Simulation summary

crystal	symmetry	functional	heat of formation [eV per atom]	lab value
Cu15K13Te14	P3	optB86b-vdW	-0.54	-
BCoMn	Pnma	DFT (r2SCAN)	-0.32	-
iron(II) selenide	P2/c	r2SCAN+rVV10	-0.35	FeSe (P4/nmm): formation enthalpy = -75.3 kJ/mol (298 K)
GeS3	P212121	DFT (r2SCAN)	-0.23	-
FeO5ScZn2	P63/mmc	r2SCAN+U	-2.30	-
sodium nickelate	P3121	hybrid DFT (HSE06)	-1.20	-
AgLaMgSe3	R3m	r2SCAN+rVV10	-1.44	-
Si3V2Zn	P-1	DFT (r2SCAN)	-0.32	-
Ga4O3	Pca21	DFT (r2SCAN)	-1.46	-
CaIrO4	C2/c	DFT (r2SCAN)	-1.56	-
La4O5	P-3m1	DFT (r2SCAN)	-3.40	-
GePdSn	P4/nmm	DFT (r2SCAN)	-0.11	-